{"compound": "α-cristobalite SiO2(101) with 2.4 OSiMe3 and 2.4 OH per nm²", "system": "O atom (in CH2O2; bonded to H and C; donating an H bond to O) of reacted HCOOH (turned into C2H5O2 (with CH3 from the slab, on Si)), coverage 0.61 per nm²", "method": "HSE06 ΔSCF on r2SCAN+rVV10 geometries", "remark": "its lab check passed, but had no case like this; one of several forms of this termination; other products may be lower", "BE(O 1s) relative to E_vac of the surface prior to adsorption (single-line experimental calibration) [eV]": 537.65, "O 1s BE shift from the substrate signal [eV]": 0.42}